First-principles data

* ordered ZnS0.5Te0.5 (P3m1), under an applied pressure of 0.5 GPa: TASK computed minimum direct band gap 1.573 eV
* S4VW (P-6m2), in the unit cell of WMoS4: DFT-r2SCAN electronic DOS in a window of about ±0.2 eV centered on the Fermi energy 0.155 states/eV per atom, spin polarization near E_F -70.95 %, largest atomic spin magnetic moment 0.962 μ_B